Within r2SCAN, Pd2AgSe (Cmcm) is found to have a ΔE_f of -0.1 eV atom⁻¹.